Simulation summary

When Sn4AuCa5 in P4/mmm, #123 is calculated with r2SCAN, the mean Bader charge (Ca) is 1.33 e, the mean Bader charge (Au) is -1.40 e and the mean Bader charge (Sn) is -1.32 e. We ran r2SCAN on Au2Pd5Te in I4/mmm, #139 and found that its mean Bader charge (Pd) is -0.03 e, its mean Bader charge (Au) is -0.12 e and its mean Bader charge (Te) is 0.38 e. We ran r2SCAN+rVV10 on CuBiKCl5 in C2/c, #15 and found that its mean Bader charge (K) is 0.88 e, its mean Bader charge (Bi) is 1.72 e, its mean Bader charge (Cu) is 0.69 e and its mean Bader charge (Cl) is -0.66 e. When Zn3MgSc2 in P-3m1, #164 is calculated with r2SCAN, the mean Bader charge (Sc) is 1.42 e, the mean Bader charge (Mg) is 1.54 e and the mean Bader charge (Zn) is -1.46 e.